Computed values

## reaction Ir(hfac)(CO)2* → Ir(CO)2* + hfac* on Ir(211) precovered with 7.7 O per nm², 1.82 nm² cell, hfac: hexafluoroacetylacetonate
r2SCAN+rVV10//rev-vdW-DF2 results
remark: the same calculation in rev-vdW-DF2 missed its lab check on clean surfaces' barriers
intrinsic activation energy of the surface step, from the adsorbed reactant: 1.01 eV
TS energy vs. gas-phase reactant: -1.00 eV

## the reaction Al(acac)I2* → Al(acac)I* + I* on Al/Ir-terminated IrAl(110), acac: acetylacetonate
RPBE//rev-vdW-DF2 results
intrinsic activation energy of the surface step, from the adsorbed reactant: 0.12 eV
TS energy vs. gas-phase reactant: 0.11 eV

## the reaction Al(CH3CH(CH2)CH3)Cl* → AlCl* + CH3CH(CH2)CH3* on Al/Cu-terminated η2-CuAl(001) (axes b < c < a)
optB88-vdW//rev-vdW-DF2 results
remark: the same calculation in rev-vdW-DF2 missed its lab check; the saddle has no imaginary mode on a rigid slab
intrinsic activation energy of the surface step, from the adsorbed reactant: 0.57 eV

## dissociation of adsorbed HCO into adsorbed CO and H on the Al/Ru-terminated RuAl(110) surface
optB88-vdW//rev-vdW-DF2 results
remark: the same calculation in rev-vdW-DF2 missed its lab check
intrinsic activation energy of the surface step, from the adsorbed reactant: 0.57 eV

## MoO2Cl2(a) → MoO2Cl(a) + Cl(a) on Si-terminated t-MoSi2(112) predosed to a coverage of 5.6 I atoms/nm², 1.24 nm² cell
r2SCAN+rVV10//rev-vdW-DF2 results
remark: the same calculation in rev-vdW-DF2 missed its lab check on clean surfaces' barriers; the surface itself rearranges; the layer rearranges into a higher form than its reference, and a lower one may exist; the search may have missed a lower arrangement of the layer; only an estimate, as no saddle converged; further bonds break past the saddle
intrinsic activation energy of the surface step, from the adsorbed reactant: 0.56 eV
TS energy vs. gas-phase reactant: -1.58 eV
ETS(covered) − ETS(clean), both relative to the gas phase: 1.69 eV

## reaction Ru(cymene)(tmm)* → Ru(CH2C(CH)CH2)(cymene)* + H* on Ru(0001) precovered with 7.5 CO per nm², 1.59 nm² cell, cymene: p-cymene, tmm: trimethylenemethane
r2SCAN+rVV10//rev-vdW-DF2 results
remark: the same calculation in rev-vdW-DF2 missed its lab check on clean surfaces' barriers; a lower path may have been missed
intrinsic activation energy of the surface step, from the adsorbed reactant: 0.32 eV

## the reaction Rh(acac)(cod)* → Rh(cyclo[CH2CH2CHCHCH2CHCHCH])(acac)* + H* on Rh(211) precovered with 11.2 H per nm², 1.78 nm² cell, acac: acetylacetonate, cod: 1,5-cyclooctadiene
RPBE//rev-vdW-DF2 results
remark: the reactant is unbound in this method, so this means little
intrinsic activation energy of the surface step, from the adsorbed reactant: 0.68 eV

## reaction AlCl3* → AlCl2* + Cl* on Al-terminated θ-CuAl2(001) precovered with 2.2 acac per nm², 1.83 nm² cell, acac: acetylacetonate
RPBE//rev-vdW-DF2 results
remark: the surface itself rearranges; the layer rearranges into a lower form than its reference; the saddle has no imaginary mode on a rigid slab; counts from the reactant's rearranged layer; the top may be too high, as its layer is in a higher form than the reactant's
intrinsic activation energy of the surface step, from the adsorbed reactant: 0.54 eV

## WBr5(a) → WBr4(a) + Br(a) on Si-terminated t-WSi2(112) predosed to a coverage of 5.6 I atoms/nm², 1.24 nm² cell
rev-vdW-DF2 results
remark: this method missed its lab check on clean surfaces' barriers; the surface itself rearranges; the layer has a lower arrangement that the search missed; the layer rearranges into a higher form than its reference, and a lower one may exist; may include a further rebuilding of the surface
intrinsic activation energy of the surface step, from the adsorbed reactant: 0.45 eV

## the reaction SiH3Cl* → SiH3* + Cl* on Si-terminated NiSi2(111) precovered with 7.8 CO per nm², 1.15 nm² cell
r2SCAN+rVV10//rev-vdW-DF2 results
remark: the same calculation in rev-vdW-DF2 missed its lab check on clean surfaces' barriers; the surface itself rearranges; the layer rearranges into a lower form than its reference; an adsorbed state may be short-lived; the layer has a lower arrangement that the search missed; counts from the reactant's rearranged layer; the top may be too high, as its layer is in a higher form than the reactant's; the layer is metastable
intrinsic activation energy of the surface step, from the adsorbed reactant: 1.32 eV

## SiH2I2* → SiH2I* + I* step on Si-terminated CoSi2(111) at an N,N'-diisopropylacetamidinate (iPr-amd) precoverage of 1.3 nm⁻², 1.49 nm² cell, iPr-amd: N,N'-diisopropylacetamidinate
rev-vdW-DF2 results
remark: this method missed its lab check on clean surfaces' barriers
intrinsic activation energy of the surface step, from the adsorbed reactant: 0.34 eV
activation barrier for the back reaction starting from separately adsorbed products: 1.69 eV
TS energy vs. gas-phase reactant: -0.20 eV

## reaction Hf(cyclo[CCHCHCHCH])Cp(NH)* → HfCp(NH)* + cyclo[CCHCHCHCH]* on Hf/N-terminated HfN(100)
rev-vdW-DF2 results
remark: this method missed its lab check
intrinsic activation energy of the surface step, from the adsorbed reactant: 1.22 eV

## the reaction Ni(dmap)2* → Ni(dmap)* + dmap* on Al/Ni-terminated NiAl(110) precovered with 7.3 CH3 per nm², 1.64 nm² cell, dmap: 1-dimethylamino-2-propoxide
RPBE//rev-vdW-DF2 results
remark: only an estimate, as no saddle converged; DFT didn't follow the whole path; the reactant is unbound in this method, so this means little
intrinsic activation energy of the surface step, from the adsorbed reactant: 2.98 eV

## reaction cyclo[C(CH3)(SiCl2)CHCHCHCH]* → cyclo[C(CH3)(SiCl)CHCHCHCH]* + Cl* on Si-terminated HfSi(210) (axes b < c < a)
optB88-vdW//rev-vdW-DF2 results
remark: the same calculation in rev-vdW-DF2 missed its lab check; the top lies below the separated reactants or products
intrinsic activation energy of the surface step, from the adsorbed reactant: -0.08 eV

## decomposition of SiH3CH3* to SiH2CH3* + H* over silicon-terminated Mo3Si(110) with preadsorbed iodine (5.9 atoms/nm²), 1.35 nm² cell
RPBE//rev-vdW-DF2 results
remark: the layer rearranges into a higher form than its reference, and a lower one may exist; getting through the layer probably has a higher barrier; the reactant is unbound in this method, so this means little
intrinsic activation energy of the surface step, from the adsorbed reactant: 1.16 eV

## bond-breaking step BH3* → BH2* + H* on chlorine-precovered molybdenum (321), 7.2 Cl nm⁻², 1.11 nm² cell
rev-vdW-DF2 results
remark: this method missed its lab check on clean surfaces' barriers; the layer rearranges into a higher form than its reference, and a lower one may exist
intrinsic activation energy of the surface step, from the adsorbed reactant: 0.00 eV
activation barrier for the back reaction starting from separately adsorbed products: 0.52 eV
ETS(covered) − ETS(clean), both relative to the gas phase: 0.50 eV

## the reaction CHNH2* → NH2* + CH* on Si/Ti-terminated Ti5Si3(0001)
rev-vdW-DF2 results
remark: this method missed its lab check; the program warned about an electronic state
intrinsic activation energy of the surface step, from the adsorbed reactant: 0.72 eV

## reaction Ti(N(CH3)2)4* → Ti(N(CH3)2)3* + N(CH3)2* on Si-terminated C54-TiSi2(111) precovered with 7.7 CH3 per nm², 1.82 nm² cell
optB88-vdW//rev-vdW-DF2 results
remark: the same calculation in rev-vdW-DF2 missed its lab check on clean surfaces' barriers; the surface itself rearranges; the barrier may be too high, as the path starts above the reactants' lowest state; the layer rearranges into a higher form than its reference, and a lower one may exist
intrinsic activation energy of the surface step, from the adsorbed reactant: 2.26 eV

## NHN* → N2* + H* on Pt(111)
r2SCAN+rVV10//rev-vdW-DF2 results
remark: the same calculation in rev-vdW-DF2 missed its lab check; the saddle is mainly another motion than the bond's breaking
intrinsic activation energy of the surface step, from the adsorbed reactant: 0.88 eV

## the reaction Al(N(CH3)2)(acac)* → Al(acac)* + N(CH3)2* on Al-terminated Ni2Al3(10-11), acac: acetylacetonate
r2SCAN+rVV10//rev-vdW-DF2 results
remark: the same calculation in rev-vdW-DF2 missed its lab check
intrinsic activation energy of the surface step, from the adsorbed reactant: 0.95 eV

## formation of Ni(CH2CHCH2)(CH2CHCH)* and H* from Ni(CH2CHCH2)2* on the Ni/Si-terminated NiSi(111) slab with I preadsorbed at an areal density of 5.2 nm⁻², 1.16 nm² cell
r2SCAN+rVV10//rev-vdW-DF2 results
remark: the same calculation in rev-vdW-DF2 missed its lab check on clean surfaces' barriers; the layer rearranges into a higher form than its reference, and a lower one may exist
intrinsic activation energy of the surface step, from the adsorbed reactant: 1.09 eV
TS energy vs. gas-phase reactant: -0.04 eV
ETS(covered) − ETS(clean), both relative to the gas phase: 2.28 eV

## SiH3CH3* → SiH2CH3* + H* step on a CoSi(100) slab with Co/Si termination and 1.3 iPr-amd per nm² already adsorbed, 1.56 nm² cell, iPr-amd: N,N'-diisopropylacetamidinate
rev-vdW-DF2 results
remark: this method missed its lab check on clean surfaces' barriers; it may split as it lands
intrinsic activation energy of the surface step, from the adsorbed reactant: 0.19 eV